Computed values

CoNiPt [P3m1] | v2-sregTM | density of states within about 0.2 eV of the Fermi level 1.075 states/eV per atom | spin polarisation near the Fermi level -66.61 % | largest spin moment on one atom 1.939 μB
La$_{2}$NiPdPt$_{8}$ [P6/mmm] | HISS | density of states within about 0.4 eV of the Fermi level 0.510 states/eV per atom
Bi$_{2}$OS$_{2}$ [P4/nmm], at 8 GPa | HSE06+D3 | volume 20 Å³ per atom
Ni$_{2}$Si$_{2}$TiZr [R3m] | HSE | calculated smallest direct gap 1.454 eV | shear modulus (Hill average) 97.72 GPa | Young's modulus (Hill average) 245.2 GPa | elastic constant C11 301.6 GPa | elastic constant C12 99.04 GPa | elastic constant C13 100.3 GPa